Calculated properties

We ran HISS on a W_Al center in alpha-Al2O3 [R-3c, #167] (net spin 2 μB at charge -1 and 1 μB at charge -2) (remark: one charge is never the lowest (negative U); a lower state was found) and found that its configuration-coordinate difference ΔQ between the q = -1 and q = -2 equilibrium geometries is 5.81 amu^½ Å and its maximum ionic displacement between the -1 and -2 charge states is 0.53 Å.
We ran HISS on a C_B center in hexagonal BN (net spin 0 μB at charge +1 and 1 μB at charge 0) and found that its configuration-coordinate difference ΔQ between the q = +1 and q = 0 equilibrium geometries is 0.70 amu^½ Å and its maximum ionic displacement between the +1 and 0 charge states is 0.14 Å.
When a Co_Mg center in periclase (MgO) (net spin 3 μB at charge 0 and 2 μB at charge -1) is calculated with HSE06, the configuration-coordinate difference ΔQ between the q = 0 and q = -1 equilibrium geometries is 1.14 amu^½ Å and the maximum ionic displacement between the 0 and -1 charge states is 0.09 Å.
We ran HSE06 on near-interfacial O_i defect in an a-Al2O3/a-InGaZnO4 stack (1.5 Å into the amorphous InGaZnO4 from interface 2, bonded to 1 Al + 1 O at charge 0, bonded to 1 Al + 2 In at charge -2) (remark: one site in one model; a metastable level; the glass itself may hold the carrier; not converged with the cell's size; this method missed its lab check; includes rebonding) and found that its configuration-coordinate difference ΔQ between the 0 and -1 charge states is 15.0 amu^½ Å.
We ran DD-r2SCAN on a substitutional vanadium impurity at the titanium site in anatase (TiO2) (net spin 1 μB at charge 0 and 2 μB at charge -1) and found that its configuration-coordinate difference ΔQ between the q = 0 and q = -1 equilibrium geometries is 1.55 amu^½ Å and its maximum ionic displacement between the 0 and -1 charge states is 0.11 Å.
We ran HSE06 on the (N_O + V_O) complex in bixbyite In2O3 (net spin 1 μB at charge +2 and 0 μB at charge +1, in a metastable form at charge +2) (remark: one charge is never the lowest (negative U)) and found that its configuration-coordinate difference ΔQ between the q = +2 and q = +1 equilibrium geometries is 3.29 amu^½ Å and its maximum ionic displacement between the +2 and +1 charge states is 0.28 Å.
We ran HISS on the (Al_Zn + Li_Zn) complex in InGaZnO4 [P2/m, #10] (with its cations ordered, net spin 1 μB at charge +1 and 0 μB at charge 0) and found that its configuration-coordinate difference ΔQ between the q = +1 and q = 0 equilibrium geometries is 4.34 amu^½ Å and its maximum ionic displacement between the +1 and 0 charge states is 0.34 Å.
When the (W_Hf + H_i) complex in monoclinic HfO2 [P2_1/c, #14] (net spin 2 μB at charge +1 and 1 μB at charge 0, in a metastable form at charge +1) is calculated with r²SCAN (remark: the spin is unsure), the configuration-coordinate difference ΔQ between the q = +1 and q = 0 equilibrium geometries is 4.52 amu^½ Å and the maximum ionic displacement between the +1 and 0 charge states is 1.15 Å.